Computed values

Within r2SCAN, ZnHfN2 in No. 156 is found to have a cohesion energy calculated with SO coupling of 5.44 eV/atom.

Within r2SCAN, PtRu2O6 in No. 164 is found to have a cohesion energy calculated with SO coupling of 4.76 eV/atom.

Rb4PtP2 in No. 166 was studied in r2SCAN+rVV10, where its cohesion energy calculated with SO coupling equals 2.75 eV/atom.

Li2CaTa2O7 in No. 139 was studied in r2SCAN, where its cohesion energy calculated with SO coupling equals 6.36 eV/atom.

RbPt2F11 in No. 72 was studied in r2SCAN, where its cohesion energy calculated with SO coupling equals 3.17 eV/atom.

sodium hexafluoroplatinate (Na2PtF6) in No. 136 was studied in r2SCAN, where its cohesion energy calculated with SO coupling equals 3.72 eV/atom.

Within r2SCAN, Li4CuTaO6 in No. 5 is found to have a cohesion energy calculated with SO coupling of 5.10 eV/atom.

Rb3IrH6 in No. 225 was studied in r2SCAN, where its cohesion energy calculated with SO coupling equals 2.71 eV/atom.

Within r2SCAN, KCa2Ta3O10 in No. 123 is found to have a cohesion energy calculated with SO coupling of 6.63 eV/atom.

Within r2SCAN+rVV10, Pt3P2S8 in No. 164 is found to have a cohesion energy calculated with SO coupling of 4.05 eV/atom.

magnesium hafnate (MgHfO3) in No. 62 was studied in r2SCAN, where its cohesion energy calculated with SO coupling equals 6.61 eV/atom.

C13H13Cl3N2OPt in No. 2 was studied in r2SCAN+rVV10, where its cohesion energy calculated with SO coupling equals 4.81 eV/atom.

Within r2SCAN, Na6OsO6 in No. 148 is found to have a cohesion energy calculated with SO coupling of 3.97 eV/atom.

Within r2SCAN+rVV10, C28H22Cl4N2Pt in No. 2 is found to have a cohesion energy calculated with SO coupling of 5.08 eV/atom.

Within r2SCAN+rVV10, C6H16Cl6HfN2S2 in No. 14 is found to have a cohesion energy calculated with SO coupling of 3.99 eV/atom.

Ti2Fe2CoIrAl2 in No. 115 was studied in r2SCAN, where its cohesion energy calculated with SO coupling equals 5.20 eV/atom.

C14H14B2N2O12Pt in No. 2 was studied in r2SCAN+rVV10, where its cohesion energy calculated with SO coupling equals 5.18 eV/atom.

Within r2SCAN, Na2Ca3Ta2O9 in No. 155 is found to have a cohesion energy calculated with SO coupling of 6.03 eV/atom.

Within r2SCAN, NaTaO2 in No. 194 is found to have a cohesion energy calculated with SO coupling of 6.00 eV/atom.

Na2PtH8 in No. 12 was studied in r2SCAN, where its cohesion energy calculated with SO coupling equals 2.67 eV/atom.

K4ZnW3O12 in No. 2 was studied in r2SCAN, where its cohesion energy calculated with SO coupling equals 5.39 eV/atom.

La7Nb3W4O30 in P-1 was studied in r2SCAN, where its cohesion energy calculated with SO coupling equals 6.86 eV/atom.

Within r2SCAN, CaTiOsO6 in C2 is found to have a cohesion energy calculated with SO coupling of 5.87 eV/atom.

LaIr3Si7 in No. 167 was studied in r2SCAN, where its cohesion energy calculated with SO coupling equals 5.75 eV/atom.

Within r2SCAN, TaO2F in Cc is found to have a cohesion energy calculated with SO coupling of 6.76 eV/atom.

Within r2SCAN+rVV10, RbKOsCl6 in No. 149 is found to have a cohesion energy calculated with SO coupling of 3.36 eV/atom.

CuOs2F12 in No. 2 was studied in r2SCAN+rVV10, where its cohesion energy calculated with SO coupling equals 4.06 eV/atom.

double perovskite Ca2AlTaO6 was studied in r2SCAN, where its cohesion energy calculated with SO coupling equals 6.60 eV/atom.

C5H11Cl2NO2PtS in P1 was studied in r2SCAN+rVV10, where its cohesion energy calculated with SO coupling equals 4.18 eV/atom.

HfP2O7 in Pnnm was studied in r2SCAN, where its cohesion energy calculated with SO coupling equals 6.13 eV/atom.

RbLa9Ir4O24 in No. 87 was studied in r2SCAN, where its cohesion energy calculated with SO coupling equals 6.06 eV/atom.

Within r2SCAN, MgHf2Al3 in P63/mmc is found to have a cohesion energy calculated with SO coupling of 4.44 eV/atom.